Simulation summary

Within DFT-PBEsol, TaSbNbAsO10 [Amm2, #38] (remark: doubtful) is found to have a hole mass (harmonic mean over directions) of 3.431 m_e.
TiHgN2 [P3m1, #156] was studied in AM05 (remark: doubtful), where its hole mass (harmonic mean over directions) equals 1.850 m_e.
Within PBE+D3(BJ), ZrSSe [P3m1, #156] is found to have a hole mass (harmonic mean over directions) of 0.364 m_e.
A free-standing 2D crystal of WSSe [R3m, #160] (2-layer stack) was studied in PBE+D3(BJ), where its hole mass (harmonic mean over directions) equals 1.137 m_e.
A free-standing 2D crystal of Bi3SbTe6 [Cm, #8] (1L) was studied in r2SCAN+D4, where its hole mass (harmonic mean over directions) equals 0.507 m_e.
In2ScYN4 [Pmm2, #25] was studied in DFT-PBEsol (remark: doubtful), where its hole mass (harmonic mean over directions) equals 0.678 m_e.
SnMgGe2O4 [Amm2, #38] was studied in DFT-r2SCAN (remark: doubtful), where its hole mass (harmonic mean over directions) equals 1.298 m_e.
ordered Mg0.25Cd0.75O [Cmc2_1, #36] was studied in DFT-PBEsol, where its hole mass (harmonic mean over directions) equals 0.346 m_e.